## Ti2PBi (space group #194), (11-20) facet, 5.4 Å film
r2SCAN results
WF: 4.37 eV

## Sr2LaTe3 (space group #164), (10-10) facet, 11.9 Å film
r2SCAN results
WF: 3.24 eV

## Ca5RhPd4 (space group #123), (101) facet, 10.3 Å film
SCAN+rVV10 results
WF: 2.90 eV

## Ca2In2Bi3 (space group #12), (100) facet, 8.1 Å film
PBEsol results
WF: 3.79 eV